{"compound": "Be₃B₂C", "space_group": "Pnma", "method": "r2SCAN meta-GGA", "shear modulus [GPa]": 230, "E [GPa]": 503}
{"compound": "Sc2ZrTc", "space_group": "Cmcm", "method": "r2SCAN meta-GGA", "shear modulus [GPa]": 37, "E [GPa]": 98}
{"compound": "CaMg(PO4)F", "space_group": "C2/c", "method": "r2SCAN meta-GGA", "shear modulus [GPa]": 46, "E [GPa]": 121}
{"compound": "ScRh₃Al", "space_group": "C2/m", "method": "r2SCAN meta-GGA", "shear modulus [GPa]": 81, "E [GPa]": 212}
{"compound": "Al₂Sb₃F₁₅", "space_group": "R3", "method": "r2SCAN meta-GGA", "shear modulus [GPa]": 14, "E [GPa]": 37}
{"compound": "LaMgSi₂", "space_group": "Cmmm", "method": "r2SCAN meta-GGA", "shear modulus [GPa]": 57, "E [GPa]": 137}
{"compound": "FeRu", "space_group": "P6₃/mmc", "method": "DFT (PBEsol)", "shear modulus [GPa]": 182, "E [GPa]": 445}
{"compound": "PbY₂ZrO₆", "space_group": "R3", "method": "r2SCAN meta-GGA", "shear modulus [GPa]": 60, "E [GPa]": 157}
{"compound": "FeRu₃", "space_group": "P-6m2", "method": "r2SCAN meta-GGA", "shear modulus [GPa]": 149, "E [GPa]": 378}
{"compound": "W2ReSi", "space_group": "P42/mmc", "method": "r2SCAN meta-GGA", "shear modulus [GPa]": 137, "E [GPa]": 359}
{"compound": "Fe₉BeAl₁₇", "space_group": "I4mm", "method": "r2SCAN meta-GGA", "shear modulus [GPa]": 83, "E [GPa]": 204}
{"compound": "Ag₄TeO₅", "space_group": "C2/c", "method": "r2SCAN meta-GGA", "shear modulus [GPa]": 13, "E [GPa]": 36}
{"compound": "Bi3ZrIr4O14", "space_group": "R-3m", "method": "DFT (PBEsol)", "shear modulus [GPa]": 93, "E [GPa]": 245}
{"compound": "BeNi₄Al₆SiO₁₆", "space_group": "I-42d", "method": "r2SCAN meta-GGA", "shear modulus [GPa]": 121, "E [GPa]": 308}
{"compound": "La3MnN5", "space_group": "I4/mcm", "method": "r2SCAN meta-GGA", "shear modulus [GPa]": 67, "E [GPa]": 173}
{"compound": "cubic scandium fluoride", "method": "r2SCAN meta-GGA", "shear modulus [GPa]": 44, "E [GPa]": 115}